DFT results

Within PBEsol on HSE06 geometries, an Ir_Ga center in beta-Ga2O3 (charge +2, spin 1, on the Ga site with 6 O at a mean 2.00 Å, about Cs symmetry, nucleus: Ga with 4 O at 1.81 to 1.94 Å, 3.39 Å from the atom with the most spin) (remark: the isotropic part lacks core polarization) is found to have an isotropic hyperfine parameter a(⁶⁹Ga) of 11.4 MHz and an anisotropic part (A∥ − a_iso)/2 of the ⁶⁹Ga hyperfine interaction of 2.07 MHz.

A N_Ga center in wurtzite GaN (P6_3mc) (charge -2, spin 1, about C1 symmetry, nucleus: Ga with 4 N at 1.84 to 2.01 Å, 2.79 Å from the atom with the most spin) was studied in DFT-HSE06 (remark: the state is in doubt; the ground state is unsure; the isotropic part lacks core polarization), where its isotropic hyperfine parameter a(⁶⁹Ga) equals -11.4 MHz and its anisotropic part (A∥ − a_iso)/2 of the ⁶⁹Ga hyperfine interaction equals 0.69 MHz.